Simulation summary

Formula; Symmetry; System; Theory; ΔE vs. the undeformed cell [meV per atom]; Tension-positive uniaxial stress [GPa]
Co₂Ni₂GeSi₃; Pm; uniaxial strain ∥ [001]: -1%; GFN1-xTB (tight binding); 0.471; -1.027